Relaxed structures from a DFT study of N on O's site near the interface of amorphous HfO2 on amorphous InGaZn4O7

They can include metastable forms and reference structures, such as a clean host or a free molecule. Learned potentials proposed many of the starting structures, and made any amorphous part.

A periodic cell (Ga11Hf40In11NO156Zn44, charge +3), relaxed in r2SCAN:
263
Lattice="11 0 0 0 11 0 0 0 26.5684" pbc="T T T"
O 4.929 3.373 0.415
O 3.066 6.742 0.614
O 10.88 6.999 0.616
O 4.942 0.669 0.674
In 1.358 2.674 0.814
O 9.688 9.463 1.048
Zn 10.958 10.903 1.012
O 6.333 9.089 1.056
O 1.9 10.063 1.061
Zn 7.31 7.31 1.218
O 1.575 4.657 1.417
O 6.186 5.751 1.508
Zn 5.959 2.092 1.601
Zn 2.761 8.466 1.602
In 7.94 10.459 1.659
Zn 3.379 0.259 1.817
O 10.803 1.678 1.988
Zn 4.35 6.044 1.996
O 7.766 1.471 2.218
Zn 10.165 7.914 2.245
O 2.586 1.94 2.391
O 8.902 4.213 2.69
Ga 9.227 2.434 2.772
Zn 6.938 4.569 2.813
O 8.373 7.401 2.861
O 4.09 7.827 2.863
Zn 5.477 9.058 2.936
O 5.617 3.207 3.107
Zn 1.42 5.254 3.197
O 3.439 5.438 3.636
O 6.999 10.049 3.612
O 4.059 10.573 3.642
Zn 0.936 1.905 3.674
O 0.108 6.607 3.655
In 3.656 3.25 3.753
O 10.302 9.259 3.96
In 9.027 5.818 4.178
Zn 5.738 0.406 4.411
O 1.627 3.602 4.367
O 9.912 1.919 4.486
O 2.204 8.442 4.575
Zn 8.261 8.858 4.619
Zn 10.18 0.019 4.737
O 7.156 4.911 4.744
Ga 3.528 7.004 4.734
Ga 0.422 8.035 4.813
O 1.367 0.414 5.024
Ga 2.835 10.149 4.996
O 4.769 2.011 5.149
Zn 6.203 3.361 5.36
O 5.082 7.46 5.605
O 8.271 7.279 5.716
Zn 1.018 4.713 5.903
O 10.049 5.02 5.864
Zn 9.507 3.138 6.079
Zn 6.511 6.178 6.137
O 8.902 10.395 6.073
O 2.4 6.118 6.234
O 6.067 10.876 6.322
Ga 1.187 1.401 6.628
O 0.098 7.921 6.602
O 7.735 2.441 6.678
Zn 5.4 9.023 6.723
O 3.475 9.815 6.717
O 5.32 4.522 6.838
Ga 7.716 0.541 6.919
Zn 4.633 1.185 6.87
O 0.426 3.034 6.891
In 9.442 6.591 7.355
Zn 10.221 9.586 7.371
O 2.794 1.252 7.492
Zn 3.697 5.26 7.513
O 0.081 0.34 7.663
Zn 1.857 7.525 7.669
O 7.617 5.523 7.955
In 6.586 3.633 8.346
O 6.352 8.329 8.306
Ga 2.692 10.493 8.41
O 5.243 2.009 8.528
O 7.731 0.271 8.725
Zn 0.627 3.871 8.708
O 10.726 5.591 8.713
O 9.419 8.403 8.734
O 1.486 9.119 8.746
O 3.451 6.891 8.833
O 2.589 4.16 8.875
Zn 3.302 2.369 9.226
Ga 0.259 0.917 9.428
Zn 4.643 8.341 9.397
O 4.227 10.246 9.526
Zn 5.789 0.535 9.62
In 6.743 6.422 9.612
In 7.72 9.331 9.772
O 2.045 0.729 9.857
O 10.735 2.589 9.857
O 5.33 4.878 9.989
In 10.972 8.943 10.282
Zn 8.297 1.364 10.397
O 7.382 3.123 10.365
In 3.288 5.479 10.45
O 10.128 10.861 10.366
Ga 10.319 5.894 10.464
O 6.066 7.985 10.816
O 8.461 6.098 10.856
O 4.049 2.108 11.047
O 0.606 7.104 10.981
O 6.949 10.969 11.084
Zn 5.586 3.339 11.317
O 8.955 8.844 11.478
In 3.376 10.984 11.479
Zn 8.446 4.238 11.61
O 10.452 4.538 11.732
Zn 10.825 2.605 11.829
O 1.632 9.77 11.883
O 2.289 4.564 12.095
O 3.744 6.858 12.08
Zn 2.108 7.924 12.083
Zn 9.382 10.608 12.222
O 9.115 1.593 12.258
Zn 2.754 2.636 12.467
Zn 8.3 7.361 12.511
Ga 5.186 7.951 12.524
O 4.731 9.736 12.529
Zn 6.396 10.751 12.932
O 1.005 1.774 13.149
O 5.162 3.991 13.127
Zn 0.603 5.453 13.067
O 6.536 7.022 13.404
O 3.736 0.935 13.45
O 8.202 4.081 13.543
Zn 1.051 10.79 13.541
Zn 3.533 5.128 13.57
O 1.39 7.184 13.704
O 6.556 1.583 13.753
Ga 8.28 2.241 13.821
O 9.563 6.639 13.821
O 10.229 9.975 13.857
Zn 6.489 5.061 13.96
Zn 10.722 8.112 14.296
O 7.184 9.571 14.291
O 2.997 3.204 14.439
Zn 4.072 10.305 14.612
Hf 4.849 2.231 14.665
O 0.001 4.293 14.662
O 4.508 8.313 14.717
O 2.094 9.954 14.991
O 9.297 1.456 15.133
Hf 1.174 2.748 15.093
Hf 9.283 5.244 15.283
Hf 2.562 7.792 15.333
O 3.146 5.857 15.353
Hf 8.782 10.279 15.386
Hf 6.536 7.841 15.492
O 7.27 5.879 15.594
O 4.808 0.697 16.027
O 5.205 3.798 15.973
O 0.647 7.858 16.093
O 8.499 8.294 16.09
O 8.247 3.727 16.202
O 0.791 1.238 16.29
O 7.611 0.377 16.623
O 10.301 9.949 16.645
O 1.985 3.464 16.87
Hf 3.526 4.769 17.03
O 5.324 6.479 16.989
O 5.904 9.034 17.033
Hf 1.324 10.302 16.987
O 9.786 5.955 17.082
Hf 8.844 2.022 17.155
O 2.902 8.731 17.152
Hf 6.651 4.642 17.327
Hf 10.153 7.937 17.443
Hf 5.864 0.006 17.667
O 10.296 3.436 18.044
O 7.283 2.737 18.25
Hf 4.467 7.893 18.157
O 2.082 0.543 18.353
O 10.119 0.943 18.392
Hf 0.993 2.2 18.383
O 2.995 6.189 18.39
O 4.927 4.204 18.47
O 0.462 9.211 18.645
O 7.702 5.782 18.736
O 8.807 8.563 18.906
O 4.677 9.843 18.967
O 7.41 0.112 19.098
Hf 9.62 5.033 19.135
O 5.119 1.447 19.232
O 0.21 6.59 19.215
O 2.267 3.679 19.352
Hf 9.308 10.528 19.604
O 5.576 7.3 19.819
Hf 4.173 3.18 20.039
Hf 1.809 5.576 20.064
Hf 7.175 1.919 20.213
Hf 7.654 7.489 20.164
O 8.611 3.538 20.345
Hf 1.121 8.783 20.437
O 0.58 1.907 20.512
Hf 4.368 10.932 20.586
O 2.679 7.46 20.739
O 10.896 4.567 20.772
O 2.43 10.253 20.846
O 8.893 1.048 20.897
O 8.929 6.25 20.963
O 5.907 3.347 21.119
O 10.87 10.289 21.076
O 3.344 1.648 21.202
O 3.576 4.892 21.261
O 8.386 9.375 21.262
O 6.148 0.512 21.511
Hf 9.95 2.674 21.537
Hf 4.689 7.267 21.671
O 4.857 9.318 21.768
Hf 1.561 0.816 21.857
O 10.981 7.812 21.981
O 6.769 7.764 22.082
O 1.387 5.726 22.352
Hf 10.198 5.795 22.457
Hf 6.782 9.861 22.461
O 7.965 2.566 22.84
O 5.638 5.83 22.865
Hf 10.041 9.741 22.927
O 10.791 1.036 23.036
O 1.715 2.845 23.007
Hf 6.462 3.987 22.95
Hf 2.848 4.412 23.111
O 10.322 3.854 23.239
O 1.311 9.562 23.21
Hf 1.522 7.537 23.407
O 3.55 7.554 23.376
O 8.35 10.782 23.485
O 4.569 3.414 23.649
O 8.18 5.37 23.553
O 8.964 8.094 23.736
O 2.552 0.527 23.972
Hf 7.129 7.099 24.09
O 6.266 8.991 24.355
O 5.853 0.78 24.541
Hf 0.376 2.346 24.546
O 10.919 6.505 24.478
Hf 7.88 1.343 24.599
Zn 8.93 4.057 24.715
O 2.691 5.591 24.792
O 6.774 3.348 25.037
O 10.632 9.712 24.991
N 3.097 0.957 25.197
Hf 4.75 2.318 25.333
Hf 1.768 10.162 25.312
O 9.439 2.347 25.35
O 5.632 6.445 25.429
Hf 3.881 7.36 25.373
O 1.745 8.016 25.385
O 2.622 2.328 25.515
Hf 9.893 7.983 25.671
O 0.543 3.968 25.768
O 3.878 9.346 25.801
Hf 5.757 10.219 25.95
O 0.661 0.877 26.028
O 8.099 7.197 26.005
O 7.628 0.106 26.24
Hf 1.254 5.806 26.332
Zn 6.034 4.806 26.366

A periodic cell (Ga11Hf40In11NO156Zn44, charge +3, net moment 2 μB), relaxed in r2SCAN:
263
Lattice="11 0 0 0 11 0 0 0 26.5684" pbc="T T T"
O 1.406 0.343 0.117
O 4.333 8.689 0.195
O 0.094 6.872 0.275
O 2.982 6.415 0.713
Zn 5.517 1.805 0.849
O 7.174 8.9 0.812
Zn 7.366 6.92 1.041
O 9.962 9.15 0.998
In 1.33 2.207 1.065
O 5.053 0.015 1.35
O 6.19 5.41 1.278
Zn 0.389 10.363 1.525
O 1.196 4.24 1.581
Zn 2.968 8.223 1.669
Zn 4.468 5.833 2.011
Zn 10.393 7.338 1.986
O 10.814 1.256 2.24
O 1.948 9.632 2.328
In 8.4 9.676 2.341
O 5.474 2.94 2.387
Zn 3.446 10.866 2.356
O 2.666 1.662 2.602
Zn 6.932 4.117 2.62
O 8.585 7.003 2.568
O 8.848 3.757 2.807
O 7.954 0.695 2.97
Ga 9.248 1.997 3.041
O 4.211 7.509 3.006
Zn 1.502 4.976 3.296
O 3.503 5.173 3.617
O 0.201 6.452 3.592
In 3.853 3.042 3.686
Zn 1.037 1.734 3.845
Zn 5.427 8.624 3.824
O 7.07 9.455 3.944
O 10.139 9.193 4.013
In 8.995 5.588 4.104
O 4.306 10.354 4.145
Zn 6.203 0.356 4.167
O 1.811 3.387 4.529
O 7.001 4.879 4.503
O 10.108 1.799 4.745
Ga 3.523 6.77 4.742
Ga 0.402 7.955 4.689
O 2.226 8.233 4.75
O 5.196 2.021 4.977
Zn 10.305 10.889 4.951
O 1.416 0.202 5.171
Ga 2.85 9.929 5.172
Zn 8.343 8.835 5.252
Zn 6.462 3.366 5.507
O 5.107 7.45 5.575
O 8.291 7.029 5.715
O 10.116 4.921 5.811
Zn 1.116 4.612 5.937
Zn 6.52 6.113 6.077
Zn 9.668 3.054 6.226
O 2.502 5.989 6.244
O 9.003 10.33 6.314
O 6.17 10.848 6.312
O 0.115 7.857 6.52
Zn 4.791 1.223 6.698
Ga 1.305 1.383 6.656
O 7.848 2.438 6.761
Zn 5.408 9.04 6.771
O 5.427 4.545 6.865
O 3.398 9.466 6.927
Ga 7.765 0.534 6.999
O 0.572 3.018 7.008
In 9.54 6.502 7.346
O 2.975 1.129 7.388
Zn 2.036 7.662 7.505
Zn 10.496 9.508 7.533
Zn 3.775 5.228 7.565
O 0.132 0.388 7.675
O 7.719 5.469 8.014
O 6.409 8.335 8.299
In 6.641 3.649 8.427
O 5.309 2.006 8.451
Ga 2.707 10.469 8.457
O 10.789 5.576 8.739
O 1.379 9.153 8.717
O 7.736 0.302 8.794
Zn 0.723 3.89 8.795
O 3.49 6.928 8.807
O 9.466 8.342 8.776
O 2.679 4.149 8.902
Zn 3.398 2.348 9.156
Ga 0.257 0.963 9.43
Zn 4.678 8.365 9.401
In 6.79 6.468 9.579
O 4.219 10.25 9.591
Zn 5.765 0.563 9.65
O 2.068 0.792 9.796
O 10.687 2.625 9.824
In 7.776 9.359 9.772
O 5.359 4.934 9.989
Zn 8.277 1.398 10.427
O 7.382 3.159 10.423
In 3.309 5.553 10.444
In 10.991 8.975 10.378
O 10.132 10.897 10.363
Ga 10.318 5.963 10.45
O 6.091 8.025 10.803
O 8.468 6.169 10.867
O 4.11 2.113 11.005
O 0.613 7.123 11.052
O 6.935 10.995 11.106
Zn 5.586 3.397 11.341
In 3.325 0.024 11.503
O 8.968 8.897 11.495
Zn 8.444 4.32 11.616
O 10.437 4.599 11.714
Zn 10.783 2.676 11.771
O 1.583 9.819 11.882
O 2.296 4.631 12.055
O 3.738 6.922 12.078
Zn 2.114 7.998 12.159
Zn 9.373 10.681 12.209
O 9.094 1.657 12.268
Zn 2.77 2.712 12.358
Zn 8.291 7.425 12.52
Ga 5.193 8 12.487
O 4.687 9.765 12.554
Zn 6.34 10.829 12.925
O 1.04 1.868 12.957
Zn 0.586 5.51 13.036
O 5.143 4.059 13.131
O 3.719 0.986 13.429
O 6.527 7.09 13.391
O 8.178 4.172 13.543
Zn 3.501 5.182 13.575
O 6.526 1.663 13.75
O 1.371 7.193 13.744
Zn 1.008 10.938 13.651
Ga 8.245 2.334 13.803
O 10.183 10.05 13.841
Zn 6.47 5.146 13.931
O 9.534 6.736 13.857
Zn 10.726 8.205 14.27
O 7.105 9.636 14.269
O 2.966 3.268 14.37
Hf 4.799 2.284 14.646
O 10.928 4.344 14.613
Zn 4.049 10.316 14.578
O 4.475 8.297 14.75
Hf 1.145 2.781 14.944
O 2.131 9.82 14.852
O 9.253 1.58 15.139
Hf 9.264 5.327 15.289
Hf 8.694 10.387 15.324
O 3.086 5.833 15.378
Hf 2.538 7.788 15.377
Hf 6.468 7.904 15.484
O 0.922 0.98 15.619
O 7.233 5.962 15.572
O 4.735 0.755 16.003
O 5.103 3.844 15.996
O 0.605 8.004 16.113
O 8.424 8.409 16.085
O 8.17 3.847 16.208
O 7.513 0.493 16.556
O 10.209 10.072 16.556
O 1.836 3.407 16.788
Hf 1.265 10.364 16.817
O 5.317 6.598 16.977
O 5.837 9.148 17.006
Hf 8.714 2.131 17.13
Hf 3.389 4.723 17.052
O 9.773 6.089 17.099
O 2.834 8.856 17.164
Hf 6.549 4.766 17.296
Hf 10.06 8.113 17.396
Hf 5.795 0.1 17.639
O 10.217 3.56 18
O 1.923 0.754 18.072
Hf 4.409 8.007 18.114
O 7.179 2.858 18.245
O 10.098 1.097 18.261
O 2.928 6.293 18.263
Hf 0.902 2.373 18.437
O 4.854 4.3 18.473
O 0.245 9.511 18.585
O 7.618 5.921 18.703
O 8.704 8.722 18.875
O 7.375 0.256 19.028
O 4.66 9.943 18.978
Hf 9.527 5.158 19.076
O 2.277 3.834 19.234
O 5.028 1.556 19.25
O 0.289 6.968 19.25
Hf 9.303 10.671 19.487
O 5.553 7.439 19.746
Hf 1.81 5.754 19.992
Hf 4.137 3.302 20.063
Hf 7.601 7.617 20.102
Hf 7.113 2.025 20.194
O 8.533 3.716 20.298
Hf 0.997 8.851 20.274
O 0.604 2.069 20.467
Hf 4.296 0.042 20.576
O 10.918 4.742 20.587
O 2.69 7.685 20.605
O 2.338 10.39 20.57
O 8.877 1.192 20.765
O 8.97 6.441 20.821
O 3.622 5.184 21.028
O 10.793 10.438 20.992
O 5.876 3.458 21.105
O 3.258 1.728 21.285
O 8.33 9.562 21.292
Hf 9.937 2.803 21.41
O 6.111 0.592 21.501
Hf 4.648 7.463 21.548
Hf 1.459 0.77 21.797
O 10.889 8.051 21.914
O 4.714 9.466 21.86
O 6.701 7.917 22.033
O 1.42 5.976 22.219
Hf 10.219 5.966 22.327
Hf 6.693 9.978 22.534
O 5.552 5.918 22.691
O 10.688 1.35 22.833
O 7.94 2.625 22.754
Hf 9.82 9.922 22.796
Hf 6.613 4.132 22.901
O 1.392 9.834 22.936
O 10.361 4.023 23.014
Hf 3.282 5.095 23.038
O 2.132 3.508 23.336
O 8.202 5.583 23.287
O 3.506 7.276 23.312
Hf 1.493 7.783 23.284
O 4.705 3.645 23.593
O 8.188 10.977 23.551
O 8.755 8.356 23.799
O 4.565 0.612 24.04
O 1.906 1.136 23.976
Hf 7.011 7.171 24.02
O 10.916 6.88 24.21
Hf 0.275 2.799 24.354
O 6.146 9.055 24.437
Hf 3.428 2.466 24.619
Hf 8.014 1.691 24.651
O 10.62 9.799 24.805
O 2.554 5.629 24.916
N 4.038 10.917 24.943
O 7.219 3.69 25.021
Hf 1.548 10.406 24.987
Zn 8.839 4.87 25.166
O 2.104 8.479 25.156
O 5.558 6.322 25.284
O 9.784 1.876 25.355
Hf 3.783 7.233 25.543
O 10.624 4.405 25.568
Hf 9.883 8.03 25.596
O 1.804 3.086 25.809
O 8.277 6.741 25.798
O 6.776 0.816 25.975
Zn 5.759 4.477 26.148
O 4.534 2.956 26.19
Hf 1.223 5.271 26.437
Hf 5.859 9.97 26.394

A periodic cell (Ga11Hf40In11NO156Zn44, charge +4, net moment 1 μB), relaxed in r2SCAN:
263
Lattice="11 0 0 0 11 0 0 0 26.5684" pbc="T T T"
O 1.405 0.352 0.114
O 4.343 8.691 0.196
O 0.09 6.878 0.276
O 2.989 6.414 0.708
O 7.182 8.908 0.808
Zn 5.518 1.814 0.852
Zn 7.363 6.929 1.048
O 9.964 9.157 0.996
In 1.329 2.216 1.063
O 5.056 0.023 1.348
O 6.19 5.418 1.278
Zn 0.391 10.37 1.524
O 1.195 4.248 1.581
Zn 2.974 8.228 1.67
Zn 4.467 5.834 2.018
Zn 10.39 7.34 1.99
O 10.812 1.264 2.237
O 1.952 9.638 2.325
In 8.4 9.682 2.344
O 5.469 2.95 2.389
Zn 3.447 10.876 2.351
O 2.666 1.671 2.599
Zn 6.928 4.123 2.622
O 8.581 7.018 2.576
O 8.843 3.767 2.814
O 7.953 0.702 2.97
Ga 9.246 2.006 3.04
O 4.21 7.511 3.013
Zn 1.497 4.977 3.298
O 3.497 5.177 3.624
O 0.194 6.451 3.598
In 3.85 3.046 3.69
Zn 1.033 1.74 3.837
Zn 5.422 8.632 3.83
O 7.063 9.466 3.947
O 10.132 9.197 4.016
In 8.986 5.596 4.109
O 4.304 10.361 4.141
Zn 6.199 0.364 4.161
O 1.807 3.388 4.538
O 6.99 4.89 4.507
O 10.104 1.807 4.747
Ga 3.516 6.776 4.745
Ga 0.394 7.957 4.691
O 2.217 8.236 4.755
Zn 10.299 10.897 4.944
O 5.197 2.025 4.979
O 1.414 0.209 5.162
Zn 8.336 8.838 5.248
Ga 2.845 9.935 5.16
Zn 6.458 3.375 5.51
O 5.096 7.462 5.588
O 8.272 7.035 5.729
O 10.1 4.93 5.822
Zn 1.101 4.621 5.935
Zn 6.502 6.121 6.076
Zn 9.659 3.059 6.224
O 2.493 5.995 6.252
O 8.995 10.338 6.309
O 6.157 10.85 6.334
O 0.101 7.858 6.522
Ga 1.302 1.399 6.637
Zn 4.787 1.235 6.7
O 7.837 2.45 6.77
Zn 5.4 9.041 6.79
O 5.42 4.553 6.878
O 3.389 9.476 6.921
Ga 7.76 0.543 6.993
O 0.564 3.026 7.013
O 2.969 1.146 7.383
In 9.518 6.505 7.355
Zn 2.027 7.671 7.492
Zn 10.482 9.511 7.514
Zn 3.76 5.232 7.568
O 0.14 0.383 7.658
O 7.697 5.497 8.065
In 6.638 3.668 8.437
O 6.389 8.35 8.351
Ga 2.69 10.481 8.43
O 5.292 2.026 8.47
O 10.776 5.587 8.749
O 1.38 9.155 8.718
O 7.737 0.313 8.791
Zn 0.705 3.899 8.794
O 3.481 6.945 8.813
O 9.458 8.355 8.777
O 2.665 4.161 8.927
Zn 3.391 2.361 9.149
Ga 0.233 0.968 9.405
Zn 4.653 8.38 9.438
Zn 5.772 0.551 9.613
In 6.755 6.495 9.632
O 4.199 10.27 9.588
O 2.047 0.812 9.78
O 10.649 2.625 9.807
In 7.774 9.37 9.776
O 5.339 4.947 10.032
Zn 8.269 1.403 10.424
O 7.359 3.158 10.439
In 3.296 5.591 10.445
In 10.979 8.967 10.353
O 10.133 10.896 10.361
Ga 10.299 5.965 10.458
O 8.452 6.178 10.893
O 6.026 8.064 10.873
O 4.069 2.112 11.045
O 6.92 0 11.09
O 0.589 7.128 11.071
In 3.278 0.032 11.448
Zn 5.57 3.399 11.355
O 8.958 8.903 11.5
Zn 8.431 4.32 11.613
O 10.427 4.588 11.709
Zn 10.75 2.661 11.751
O 1.579 9.816 11.884
O 2.285 4.671 12.068
O 3.723 6.943 12.116
Zn 2.075 7.988 12.183
Zn 9.404 10.674 12.212
O 9.083 1.637 12.273
Zn 2.695 2.768 12.265
Zn 8.297 7.436 12.537
Ga 5.154 8.04 12.591
O 4.669 9.878 12.615
O 1.041 1.843 12.903
Zn 6.414 10.824 12.915
Zn 0.543 5.504 13.052
O 5.148 4.064 13.16
O 6.542 7.099 13.41
O 3.641 0.933 13.486
O 8.181 4.158 13.543
Zn 3.519 5.202 13.551
Zn 1.024 10.88 13.644
O 6.524 1.661 13.742
Ga 8.256 2.325 13.813
O 1.366 7.163 13.77
O 10.189 10.019 13.848
Zn 6.495 5.164 13.912
O 9.546 6.704 13.862
O 2.99 3.107 14.277
Zn 10.723 8.178 14.3
O 7.114 9.631 14.275
O 10.924 4.29 14.605
Hf 4.853 2.315 14.69
O 4.489 8.251 14.682
Zn 4.079 10.258 14.651
O 2.163 9.753 14.843
Hf 1.127 2.711 14.913
O 9.275 1.571 15.143
Hf 9.272 5.293 15.295
Hf 8.711 10.369 15.334
O 3.078 5.749 15.367
Hf 2.542 7.722 15.399
O 0.928 0.901 15.549
Hf 6.498 7.88 15.504
O 7.244 5.938 15.584
O 4.753 0.713 15.965
O 5.09 3.807 16.023
O 0.627 7.98 16.134
O 8.436 8.388 16.088
O 8.162 3.82 16.202
O 7.517 0.49 16.543
O 10.221 10.039 16.567
O 1.857 3.341 16.719
Hf 1.281 10.323 16.808
O 5.323 6.605 16.966
O 5.827 9.146 16.989
Hf 8.714 2.119 17.143
Hf 3.372 4.687 17.097
O 9.785 6.069 17.091
O 2.867 8.849 17.145
Hf 6.566 4.769 17.32
Hf 10.08 8.086 17.423
Hf 5.81 0.092 17.647
O 1.928 0.742 18.028
O 10.234 3.55 17.985
Hf 4.419 7.998 18.131
O 10.116 1.084 18.249
O 2.916 6.301 18.226
O 7.187 2.864 18.255
Hf 0.907 2.356 18.425
O 4.868 4.311 18.48
O 0.273 9.496 18.592
O 7.635 5.915 18.694
O 8.714 8.722 18.873
O 7.395 0.266 19.015
O 4.684 9.936 18.982
O 2.303 3.85 19.146
Hf 9.546 5.152 19.075
O 5.036 1.551 19.236
O 0.274 6.955 19.23
Hf 9.32 10.666 19.491
O 5.577 7.43 19.748
Hf 1.809 5.755 19.98
Hf 4.147 3.298 20.07
Hf 7.619 7.627 20.121
Hf 7.13 2.028 20.209
O 8.555 3.715 20.291
Hf 1.021 8.859 20.288
O 0.633 2.07 20.451
O 2.72 7.682 20.546
Hf 4.311 0.047 20.575
O 10.946 4.731 20.575
O 2.353 10.398 20.562
O 8.899 1.194 20.757
O 8.984 6.434 20.817
O 3.599 5.155 21.016
O 10.808 10.443 20.994
O 5.883 3.464 21.096
O 3.271 1.735 21.278
O 8.337 9.557 21.282
Hf 9.963 2.806 21.402
O 6.125 0.593 21.494
Hf 4.656 7.478 21.549
Hf 1.473 0.771 21.804
O 10.898 8.059 21.917
O 4.725 9.475 21.86
O 6.708 7.922 22.039
O 1.424 5.999 22.205
Hf 10.225 5.971 22.335
Hf 6.703 9.981 22.54
O 7.932 2.627 22.734
O 5.542 5.921 22.671
O 10.705 1.363 22.82
Hf 9.828 9.921 22.799
Hf 6.617 4.142 22.902
O 1.421 9.831 22.931
O 10.365 4.029 23.006
Hf 3.286 5.105 23.034
O 2.138 3.517 23.333
O 8.201 5.592 23.285
O 3.505 7.291 23.299
Hf 1.487 7.783 23.31
O 8.201 10.986 23.538
O 4.708 3.655 23.589
O 8.755 8.369 23.801
O 4.571 0.617 24.036
O 1.915 1.143 23.972
Hf 7.015 7.179 24.029
O 10.901 6.878 24.213
Hf 0.282 2.81 24.355
O 6.15 9.062 24.435
Hf 8.015 1.699 24.643
Hf 3.435 2.475 24.618
O 10.638 9.794 24.792
O 2.534 5.657 24.899
N 4.043 10.921 24.937
O 7.225 3.697 25.011
Hf 1.565 10.414 24.989
Zn 8.842 4.88 25.172
O 2.11 8.485 25.169
O 9.789 1.879 25.339
O 5.558 6.32 25.272
Hf 3.788 7.239 25.546
O 10.627 4.41 25.565
Hf 9.879 8.041 25.608
O 1.811 3.097 25.806
O 8.276 6.748 25.799
O 6.782 0.822 25.966
Zn 5.766 4.483 26.15
O 4.544 2.962 26.185
Hf 1.223 5.28 26.438
Hf 5.865 9.98 26.396
